{"formula": "Ba2AuZn3", "sg": "Fmmm", "xc": "r²SCAN", "elastic constant (C11) [GPa]": 43.6, "elastic constant (C12) [GPa]": 26.0, "elastic constant (C13) [GPa]": 27.1, "elastic constant (C22) [GPa]": 61.1, "elastic constant (C23) [GPa]": 37.0, "elastic constant (C33) [GPa]": 61.5}
{"formula": "La₆MgCo₂", "sg": "C2/m", "xc": "r²SCAN", "elastic constant (C44) [GPa]": 22.0, "elastic constant (C55) [GPa]": 17.1, "elastic constant (C66) [GPa]": 24.0, "elastic constant (C15) [GPa]": -5.5, "elastic constant (C25) [GPa]": 5.9, "elastic constant (C35) [GPa]": 3.4}
{"formula": "V₂CSe₂", "sg": "P3̄m1", "xc": "r2SCAN+rVV10", "elastic constant (C11) [GPa]": 259, "elastic constant (C12) [GPa]": 54.9, "elastic constant (C13) [GPa]": 18.2, "elastic constant (C33) [GPa]": 65.6, "elastic constant (C44) [GPa]": 19.9, "elastic constant (C14) [GPa]": 0.2}
{"formula": "half-Heusler HoNiBi", "xc": "r²SCAN", "elastic constant (C11) [GPa]": 187, "elastic constant (C12) [GPa]": 43.0, "elastic constant (C44) [GPa]": 48.7}
{"formula": "Y₂Pd₂Pt₄B", "sg": "I4/mmm", "xc": "r²SCAN", "elastic constant (C11) [GPa]": 198, "elastic constant (C12) [GPa]": 183, "elastic constant (C13) [GPa]": 146, "elastic constant (C33) [GPa]": 231, "elastic constant (C44) [GPa]": -1.0, "elastic constant (C66) [GPa]": 42.1}
{"formula": "Nb₃Mo₃SnSi", "sg": "R3", "xc": "r²SCAN", "elastic constant (C15) [GPa]": 0.3}
{"formula": "Pd₆CuSn₂", "sg": "P4₂/mnm", "xc": "r²SCAN", "elastic constant (C11) [GPa]": 255, "elastic constant (C12) [GPa]": 105, "elastic constant (C13) [GPa]": 138, "elastic constant (C33) [GPa]": 209, "elastic constant (C44) [GPa]": 45.6, "elastic constant (C66) [GPa]": 19.8}
{"formula": "Na₄Ni₇(PO₄)₆", "sg": "Cm", "xc": "r2SCAN+U", "elastic constant (C44) [GPa]": 25.4, "elastic constant (C55) [GPa]": 32.7, "elastic constant (C66) [GPa]": 51.8, "elastic constant (C15) [GPa]": -13.9, "elastic constant (C25) [GPa]": -2.3, "elastic constant (C35) [GPa]": -19.7}
{"formula": "Na₂HPO₄", "sg": "P2₁/c", "xc": "r²SCAN", "elastic constant (C44) [GPa]": 32.1, "elastic constant (C55) [GPa]": 27.8, "elastic constant (C66) [GPa]": 31.8, "elastic constant (C15) [GPa]": -0.8, "elastic constant (C25) [GPa]": 3.9, "elastic constant (C35) [GPa]": 5.6}
{"formula": "CuC5NH5Cl3", "sg": "P-1", "xc": "r2SCAN+rVV10", "elastic constant (C24) [GPa]": -17.0, "elastic constant (C25) [GPa]": -8.7, "elastic constant (C26) [GPa]": 15.6, "elastic constant (C34) [GPa]": -1.2, "elastic constant (C35) [GPa]": 2.0, "elastic constant (C36) [GPa]": 11.0}
{"formula": "CaY₃Zr₂N₆", "sg": "C2/m", "xc": "r²SCAN", "elastic constant (C46) [GPa]": -3.5}
{"formula": "Ba3NbP3O", "sg": "Pnma", "xc": "r2SCAN+rVV10", "elastic constant (C44) [GPa]": 9.7, "elastic constant (C55) [GPa]": 17.3, "elastic constant (C66) [GPa]": 13.3}
{"formula": "VRh₆Sn", "sg": "P4/mmm", "xc": "r²SCAN", "elastic constant (C11) [GPa]": 371, "elastic constant (C12) [GPa]": 192, "elastic constant (C13) [GPa]": 183, "elastic constant (C33) [GPa]": 353, "elastic constant (C44) [GPa]": 139, "elastic constant (C66) [GPa]": 170}
{"formula": "Pt₅Bi₈I₃", "sg": "C2/m", "xc": "r2SCAN+rVV10", "elastic constant (C44) [GPa]": 29.5, "elastic constant (C55) [GPa]": 17.1, "elastic constant (C66) [GPa]": 12.1, "elastic constant (C15) [GPa]": -5.2, "elastic constant (C25) [GPa]": -1.6, "elastic constant (C35) [GPa]": 14.2}
{"formula": "La₆Ir₃Sn", "sg": "P2₁/m", "xc": "r²SCAN", "elastic constant (C46) [GPa]": -2.3}
{"formula": "Mg₂CdTe₃", "sg": "Cc", "xc": "r2SCAN+rVV10", "elastic constant (C11) [GPa]": 61.0, "elastic constant (C12) [GPa]": 30.8, "elastic constant (C13) [GPa]": 27.2, "elastic constant (C22) [GPa]": 61.1, "elastic constant (C23) [GPa]": 27.3, "elastic constant (C33) [GPa]": 65.0}
{"formula": "Mn3Ge", "sg": "Pm-3n", "xc": "r²SCAN", "elastic constant (C11) [GPa]": 198, "elastic constant (C12) [GPa]": 19.1, "elastic constant (C44) [GPa]": 50.9}
{"formula": "BaIr₂F₁₂", "sg": "P1̄", "xc": "r2SCAN+rVV10", "elastic constant (C45) [GPa]": 3.1, "elastic constant (C46) [GPa]": -0.6, "elastic constant (C56) [GPa]": -1.2}
{"formula": "MoNi₇", "sg": "P6̄m2", "xc": "r²SCAN", "elastic constant (C11) [GPa]": 376, "elastic constant (C12) [GPa]": 185, "elastic constant (C13) [GPa]": 147, "elastic constant (C33) [GPa]": 409, "elastic constant (C44) [GPa]": 66.1}
{"formula": "Heusler YPd₂Sb", "xc": "r²SCAN", "remark": "elastically unstable", "elastic constant (C11) [GPa]": 106, "elastic constant (C12) [GPa]": 119, "elastic constant (C44) [GPa]": 36.5}
{"formula": "BaSe₃", "sg": "P4̄2₁m", "xc": "r2SCAN+rVV10", "elastic constant (C11) [GPa]": 60.3, "elastic constant (C12) [GPa]": 34.4, "elastic constant (C13) [GPa]": 20.7, "elastic constant (C33) [GPa]": 58.9, "elastic constant (C44) [GPa]": 26.2, "elastic constant (C66) [GPa]": 36.1}
{"formula": "CaLaZn₄", "sg": "Imm2", "xc": "r²SCAN", "elastic constant (C11) [GPa]": 116, "elastic constant (C12) [GPa]": 24.4, "elastic constant (C13) [GPa]": 38.7, "elastic constant (C22) [GPa]": 78.8, "elastic constant (C23) [GPa]": 29.8, "elastic constant (C33) [GPa]": 77.8}
{"formula": "HfNiGe", "sg": "Pnma", "xc": "r²SCAN", "elastic constant (C44) [GPa]": 101, "elastic constant (C55) [GPa]": 96.0, "elastic constant (C66) [GPa]": 118}
{"formula": "CdInPSe", "sg": "R3m", "xc": "r2SCAN+rVV10", "elastic constant (C11) [GPa]": 99.0, "elastic constant (C12) [GPa]": 44.5, "elastic constant (C13) [GPa]": 40.1, "elastic constant (C33) [GPa]": 109, "elastic constant (C44) [GPa]": 19.7, "elastic constant (C14) [GPa]": -8.5}